Calculated properties

PBEsol run on SiO2(101) (α-cristobalite, 4.9 single silanols/nm²), band of the scissor of OH2 bonded to Y (one mode per cell) at the reacting site after the step Y-O-H* + HfCl4 → Y-O-HfCl3* + HCl (earlier: YCp3 binds at O-H and loses Cp as CpH, then H2O replaces the grafted group's Cp with OH, releasing CpH (twice)), cell area 1.6 nm² (remark: not checked against measurements; another conformer than in r2SCAN+rVV10; one OH had gained or lost an atom beforehand, which the equation doesn't show; the product may have lower forms; rough, from few k-points) finished: infrared band strength per cell, summed over the two in-plane axes = 78 km/mol
rev-vdW-DF2 run on hydroxylated (0001) surface of α-Al2O3 at a bridging OH coverage of 15.3 nm⁻², band of the bend of OH bonded to two Al (mixed with the rock of CH3 bonded to Si; the lower in wavenumber of 2 such; 3 modes per cell) at the reacting site before the step O-SiMe3* + ZnEt2 → O-ZnEt* + SiMe3Et (earlier: SiMe3(NMe2) binds at O-H and loses NMe2 as HNMe2), cell area 1.4 nm² (remark: not checked against measurements) finished: infrared intensity I_⊥ (per cell, field perpendicular to the surface plane) = 31 km/mol
r2SCAN+rVV10 run on Si0.5Ge0.5(100)-(2×1) with the single dangling bond of every dimer atom passivated by H, band of the Hf-N stretch of N bonded to two C and Hf (mixed with the rock of CH3 bonded to C; 2 modes per cell) at the reacting site after the step Si-H* + Hf(NEtMe)4 → Si-Hf(NEtMe)3* + HNEtMe, cell area 1.2 nm² (remark: not checked against measurements; one random arrangement of the alloy; the product may have lower forms) finished: infrared intensity I_⊥ (per cell, field perpendicular to the surface plane) = 1.1 km/mol
PBEsol run on β-Si3N4(0001) with 6.0 NH2/nm² and 6.0 NH/nm², band of the symmetric Hf-N stretch of NH2 bonded to Hf (one mode per cell) at the reacting site after the step N-Hf(NH2)(NEtMe)2* + NH3 → N-Hf(NH2)2(NEtMe)* + HNEtMe (earlier: Hf(NEtMe)4 binds at N-H and loses NEtMe as HNEtMe, then NH3 replaces the grafted group's NEtMe with NH2, releasing HNEtMe), cell area 1.5 nm² (remark: not checked against measurements; the product may have lower forms; less sure, as it couples to atoms that were held; rough, from few k-points) finished: infrared band strength per cell, summed over the two in-plane axes = 140 km/mol
r2SCAN+rVV10 run on bare W(110), band of the C-H stretch of CH bonded to two C and W (mixed with the C-H stretch of CH bonded to two C and two W; 2 modes per cell) at the reacting site after the step RuCp2 → Ru(C5H5)* + C5H5*, 1.1 nm² cell (remark: not checked against measurements; the product may have lower forms) finished: infrared intensity I_⊥ (per cell, field perpendicular to the surface plane) = 1.3 km/mol
PBEsol run on amorphous InGaZnO4 with 6.9 OH per nm², band of the bend of OH bonded to Sn (one mode per cell) at the reacting site after the step O-SnMe3* + H2O → O-SnMe2(OH)* + CH4 (earlier: SnMe4 binds at O-H and loses Me as CH4), 1.2 nm² cell (remark: not checked against measurements; one small patch, and a learned potential made the glass; another conformer than in r2SCAN+rVV10; the product may have lower forms) finished: infrared intensity I_⊥ (per cell, field perpendicular to the surface plane) = 2.5 km/mol
rev-vdW-DF2 run on bare silicon (001) surface with a 2×1 reconstruction, band of the antisymmetric Si-C stretch of C bonded to B and three Si (one mode per cell) at the reacting site after the step BH3(g) → BH2* + H* (at the two atoms of one dimer (bare Si and bare C)), cell area 2.4 nm² (remark: not checked against measurements; the product may have lower forms; less sure, as it couples to atoms that were held) finished: infrared intensity I_⊥ (per cell, field perpendicular to the surface plane) = 0.0 km/mol
rev-vdW-DF2 run on Ir(111) with no preadsorbed species, band of the Si-H stretch of SiH2 bonded to three Ir (the higher in wavenumber of 2 such; one mode per cell) at the reacting site before the step SiH3* → SiH2* + H* (earlier: SiH4 dissociates at its bond to H), cell area 1.0 nm² (remark: not checked against measurements; one H had left the Si atom beforehand, which the equation doesn't show) finished: infrared intensity I_⊥ (per cell, field perpendicular to the surface plane) = 17 km/mol